Task: estimate the DFT (LDA) result for dolomite-type BaB2TiO6 [R-3] (remark: doubtful: it includes the strain energy of another functional's geometry).
Answer: formation energy -3.14 eV per atom

Q: What does DFT-PBE give for SnHfZn2O6 [R3, No. 146] (+1.6% biaxial strain in the (10-10) plane)?
A: The energy relative to the unstrained cell is 3.959 meV/atom and the mean in-plane stress, positive in tension is 3.469 GPa.

Q: What does DFT-PBE give for La3Cs3Si2I4 [Cc, No. 9] (+0.5% biaxial strain in the (001) plane)?
A: The longest distance from I to its first shell of neighbours is 3.833 Å and the strain normal to the (001) plane is -0.435 %.

Task: estimate the PET-OMAD-S (machine-learned potential) result for Al3PAs2 [P3m1].
Answer: bulk modulus 72 GPa